BaYCuTe3 (Cmcm)
functional: r2SCAN+rVV10
C44: 8.6 GPa
C55: 24.7 GPa
C66: 35.8 GPa

Y2PtSi3 (P6/mmm)
functional: r²SCAN
C11: 274 GPa
C12: 99.0 GPa
C13: 49.9 GPa
C33: 162 GPa
C44: 60.8 GPa